First-principles data

* Bi₇O₅F₁₁ (space group C2): optB88-vdW enthalpy of formation -2.22 eV/atom